{"compound": "Sc₄CSe₃", "space_group": "#65", "system": "Mo(Sc) (12-fold site), 1 out of 16", "method": "r2SCAN", "density of electronic states g(E) within roughly 0.4 eV on either side of the Fermi level [states/eV per atom]": 0.361}
{"compound": "Fe₅PtPd₂Ni₂", "space_group": "#99", "method": "r2SCAN", "density of electronic states g(E) within roughly 0.4 eV on either side of the Fermi level [states/eV per atom]": 0.678, "near-E_F spin polarization [%]": -59.78, "largest on-site spin moment [Bohr magnetons]": 3.228}